| Formula | Symmetry | System | Theory | Work function [eV] |
|---|---|---|---|---|
| Zr2Zn3Ga | No. 69 | (111) surface plane | r²SCAN | 4.1 |
| Ca3Ga3Si2 | Cmcm | (021) surface | r²SCAN | 3.1 |
| La2SnTe | No. 15 | (24-1) surface plane | r²SCAN | 3.6 |
| Ca2Pt2Sn | C2/c | (11-3) surface | r²SCAN+rVV10 | 3.5 |
| Sc6O | No. 162 | (0001) surface plane | r²SCAN+rVV10 | 3.9 |
| BaTaS3 | No. 194 | (11-20) surface plane | GGA-PBEsol | 3.9 |
| Ti4TaV | No. 12 | (010) surface plane | r²SCAN | 4.4 |
| NiRhP | No. 129 | (101) surface plane, ISPIN = 1 | r²SCAN | 4.7 |
| Mg2Cu3Si | No. 194 | (10-12) surface plane | r²SCAN | 3.5 |
| ZrGaGe | No. 63 | (010) surface plane | r²SCAN | 4.0 |
| Hf5Sn2 | No. 164 | (11-20) surface plane | r²SCAN | 4.2 |
| Sr2GaN | No. 63 | (150) surface plane | r²SCAN | 2.5 |